DFT results

A sheet of TiReS2Se2 was studied in DFT (PBEsol), where its electronic DOS in a window of about ±0.2 eV centered on the Fermi energy equals 0.342 states/eV per atom. Within DFT (r2SCAN), Ti$_3$HfCN$_3$ (No. 160) (+1.5% biaxial strain parallel to (0001)) is found to have an electronic DOS in a window of about ±0.2 eV centered on the Fermi energy of 0.360 states/eV per atom, a strain energy per atom of 7.527 meV per atom and an average in-plane stress (tensile positive) of 7.801 GPa. Within rev-vdW-DF2, NbReSe4 (P-6m2) is found to have an electronic DOS in a window of about ±0.2 eV centered on the Fermi energy of 0.789 states/eV per atom. Within DFT (PBEsol), Ca$_3$PBi (No. 25) is found to have an electronic DOS in a window of about ±0.2 eV centered on the Fermi energy of 0.358 states/eV per atom. Within rev-vdW-DF2, niobium (No. 225) is found to have an electronic DOS in a window of about ±0.2 eV centered on the Fermi energy of 1.518 states/eV per atom and a mean Fermi speed of 5.149 10⁵ m/s. RuPtInSb (Cm) (+1.2% biaxial strain in the (001) plane) was studied in DFT (PBEsol), where its electronic DOS in a window of about ±0.2 eV centered on the Fermi energy equals 0.481 states/eV per atom. GeSi$_3$C$_3$Sn (No. 156) (-0.75% biaxial strain parallel to (10-10)) was studied in DFT (PBEsol), where its electronic DOS in a window of about ±0.2 eV centered on the Fermi energy equals 0.153 states/eV per atom, its strain energy per atom equals 1.597 meV per atom and its average in-plane stress (tensile positive) equals -2.370 GPa. A sheet of MoVS$_4$ (uniaxial strain ε$_{yy}$ = +1%, y in-plane and ⊥ shortest lattice vector) was studied in optB86b-vdW, where its electronic DOS in a window of about ±0.2 eV centered on the Fermi energy equals 0.536 states/eV per atom, its strain energy per atom equals 0.912 meV per atom and its uniaxial stress (tension positive) equals 1.079 N/m.